Calculations on TiVAs (P-62m) with MACE-MPA-0 (machine-learned potential) yield a bulk modulus of 162 GPa. With DFT-PBEsol, we obtain for IrTi (P4/mmm) (+1.6% uniaxial strain along [110]) a density of states within about 0.2 eV of the Fermi level of 0.978 states/eV per atom, a mean Fermi velocity of 4.267 10⁵ m/s, an energy relative to the unstrained cell of 2.124 meV/atom and a uniaxial stress, positive in tension of 3.147 GPa. With hybrid DFT (HSE06), we obtain for ordered Sn0.8Ge0.2Te (I4) (+1% biaxial strain in the (001) plane) a theoretical band gap of 0.77 eV. With DFT (r2SCAN), we obtain for Sc3Cu2Li (P4/mmm) a volume of 18.5 Å³/atom. With DFT (r2SCAN), we obtain for InKS2 (Pccn) (on the lattice of AgInS2) (remark: doubtful: a control may not isolate what it is meant to, or may not be quite as described) a median energy of the optical transitions of 6.216 eV. Calculations on CdHg2Te4Zn (R3m) with hybrid DFT (HSE06) yield a formation energy of -0.42 eV/atom. Calculations on MoCo5 (Cmmm) with MACE-MPA-0 (machine-learned potential) yield a bulk modulus of 206 GPa. With hybrid DFT (HSE06), we obtain for Ga2Al3NP4 (R3m) a theoretical band gap of 1.08 eV. With SevenNet-0 (machine-learned potential), we obtain for Al2GeSe (I-42d) (-0.8% biaxial strain in the (001) plane) a volume of 23.7 Å³/atom. Calculations on MnFe2Cd (P4/mmm) with DFT-PBEsol yield a net magnetic moment of 2.08 μB/atom. Calculations on AuRhV (I4mm) with N12 yield a volume of 14.8 Å³/atom. With hybrid DFT (HSE06), we obtain for BiPSe3 (P2_1/m) (on the lattice of BiAsSe3) a theoretical smallest direct gap of 1.074 eV and a hole mass (harmonic mean over directions) of 0.404 m_e. With hybrid DFT (HSE06), we obtain for BeMg5NiS8 (Immm) (remark: doubtful) a mean electron effective mass of 0.49 m_e. Calculations on TiMo15 (Pm-3m) with hybrid DFT (HSE06) yield a theoretical band gap of 0.00 eV. With DFT-PBEsol, we obtain for Hg3Mg2S6Zn (P3m1) a density of 5.362 g/cm³, a mean distance to the nearest neighbour of 2.453 Å, a lattice constant a of 4.049 Å, a lattice constant c of 19.81 Å and a mean distance from the Mg site to its 4 nearest neighbours of 2.451 Å. With DFT-PBEsol, we obtain for scheelite-type BaMoO4 (+1.5% biaxial strain in the (001) plane) an energy relative to the unstrained cell of 2.179 meV/atom and a mean in-plane stress, positive in tension of 1.492 GPa. With PET-OMat-S+D3(BJ) (machine-learned potential), we obtain for C6H8Al2O4 (P-1) (+2% uniaxial strain along [001]) a volume of 9.5 Å³/atom. With HSE12s, we obtain for CaPdSn (P2_1/c) a volume of 24.4 Å³/atom. With r²SCAN+D3(BJ), we obtain for HfPtSe6Sn (R3) (at 2 GPa) a theoretical smallest direct gap of 1.259 eV. Calculations on FeNi5Au2N2 (I4/mmm) with PET-OMat-S (machine-learned potential) yield a lowest optical phonon at the zone centre (negative if imaginary) of 49.86 cm⁻¹. With DFT (LDA), we obtain for Au3Pd (I4/mmm) a volume of 16.0 Å³/atom. Calculations on Hf3Sb4 (I4/mmm) with DFT (r2SCAN) yield a density of 10.51 g/cm³, a mean distance to the nearest neighbour of 2.953 Å, a lattice constant a of 3.800 Å, a lattice constant c of 22.38 Å and a mean distance from the Hf site to its first shell of neighbours of 3.198 Å. Calculations on AgCu5 (P-3m1) with EAM (force field) yield a lowest optical phonon at the zone centre (negative if imaginary) of 37.83 cm⁻¹. With PET-OMat-S (machine-learned potential), we obtain for Nb7Ru (I4/mmm) a lowest optical phonon at the zone centre (negative if imaginary) of 120.5 cm⁻¹.